beta-SiC, Rh incorporated on the Si sublattice (Rh(Si)), 3C polytype, charge -1, spin 1, about Cs symmetry, nucleus: Si with 4 C at 1.87 to 1.90 Å, 3.08 Å from the atom with the most spin, mean of 2 alike / r2SCAN on HSE06 geometries (remark: the ground state is unsure; the isotropic part lacks core polarization) / isotropic part of the ²⁹Si hyperfine tensor -1.79 MHz / axial spin-dipolar term b of the ²⁹Si A-tensor (A∥ = a_iso + 2b) -0.27 MHz
amorphous 4:2:3 indium-gallium-zinc oxide, O atom (neighbours Zn at 1.96 Å (which has 3 O), Zn at 2.00 Å (4 O), In at 2.16 Å (5 O), In at 2.20 Å (4 O); 2.58 Å from the defect) at an O vacancy (charge 0; the missing O was bonded to 2 In and 1 Zn; nearest metals In at 1.8 Å, Zn at 2.0 Å, In at 2.1 Å, In at 3.5 Å and Ga at 3.5 Å) / LAK with a full core hole on r2SCAN geometries (remark: such values missed their lab check; a learned potential made the glass) / defect-induced shift of the same atom's O K-edge onset 0.16 eV / centre-of-gravity shift of the O K-edge absorption spectrum with respect to the same atom in the defect-free cell -0.05 eV